Calculations on Cs replacing K (CsK) (next to 4 Ag, 4 As, 4 K and 3 Na) in Ag2NaK3As2 (#6) (on 1 of 12 sublattice sites) with HSEsol+SOC yield a computed largest Eg near the Fermi energy of 1.490 eV and a computed gap between the highest occupied and lowest unoccupied levels of 1.490 eV.
Calculations on Mg replacing Zn (MgZn) (next to 1 S and 3 Se) in Zn3Cd2SSe4 (#5) (on 1 of 9 sublattice sites) with DFT (PBEsol) yield a ΔE_sub of -1.09 eV.
With DFT (r2SCAN), we obtain for a neutral Ga-site vacancy (VGa) (site 2 of 3) in Ga5InAsSb5 (#3) (24-atom supercell, referenced to the pure elements) (remark: doubtful: the k-mesh, or the interpolation on it, may be too coarse) a defect formation energy of 2.22 eV.
With DFT (r2SCAN), we obtain for Ga replacing Al (GaAl) (site 2 of 5) in Al7AuLa2 (#99) (on 1 of 28 sublattice sites) a ΔE_sub of -0.40 eV.
Calculations on Co10Fe3Mn (#6) with DFT (r2SCAN) (remark: doubtful) yield a formation energy per atom of 0.02 eV atom⁻¹.
Calculations on Fr5Br4I (100) (#71) (5.2 Å thick layer) with DFT (PBEsol) yield an ionisation energy of 5.19 eV.
Calculations on Ge2SSe (#14) with DFT (LDA) yield a mean atomic volume of 20.9 Å^3/atom.
Calculations on Pb replacing Zr (PbZr) (8-fold site) in Zr5Ge3O (#162) (on 1 of 30 sublattice sites) with DFT (LDA) (remark: doubtful: it includes the strain energy of another functional's geometry) yield a ΔE_sub of 3.67 eV.